First-principles data

MoIr intermetallic in P4/mmm, #123, (110)-oriented surface, 9.7 Å slab / LDA (VWN) / near-Fermi-level density of states (DOS, window half-width ≈ 0.2 eV) 1.004 states/eV per atom
PtV2Se6 in C2/m / r²SCAN+D3(BJ) / near-Fermi-level density of states (DOS, window half-width ≈ 0.2 eV) 0.377 states/eV per atom / spin polarisation in the vicinity of the Fermi level 60.67 % / maximum spin magnetic moment on a single atom 1.363 μB
CaZnPb, (10-10) film, about 12 Å thick / HSE06 / near-Fermi-level density of states (DOS, window half-width ≈ 0.2 eV) 0.338 states/eV per atom
Ti3Co2Ga3 intermetallic in P-62m, #189, (10-10)-oriented surface, 5.7 Å slab / HSE06 / near-Fermi-level density of states (DOS, window half-width ≈ 0.2 eV) 0.484 states/eV per atom
VCo4Al5 intermetallic in P4/mmm, #123, (110)-oriented surface, 7.9 Å slab / LDA / near-Fermi-level density of states (DOS, window half-width ≈ 0.2 eV) 0.724 states/eV per atom
CaCuBi, (110) film, about 9 Å thick, with Ba for the outermost Ca / PBEsol+D3(BJ) / near-Fermi-level density of states (DOS, window half-width ≈ 0.2 eV) 0.219 states/eV per atom
AgNiS2 (silver nickel sulfide) in P6_3/mmc, #194 / HSE06 / near-Fermi-level density of states (DOS, window half-width ≈ 0.2 eV) 0.550 states/eV per atom
Sc2ZnGa intermetallic in Fm-3m, #225, (110)-oriented surface, 11.7 Å slab / N12 / near-Fermi-level density of states (DOS, window half-width ≈ 0.2 eV) 0.996 states/eV per atom